Simulation summary

HISS + transition-state theory with a kT/h prefactor run on silicon dangling bond with two O back-bonds and one Si back-bond near the SiO2/Si(110) interface, 1.4 Å into the amorphous SiO2 from interface 1, total charge 0, reaction: Si-H + HCl → Si-Cl + H2 (remark: one path at one site in one model; not checked against measurements) finished: base-10 logarithm of the zero-point-corrected forward rate in s⁻¹ at 125 °C = -4.9, base-10 logarithm of the zero-point-corrected forward rate in s⁻¹ at 400 °C = 2.6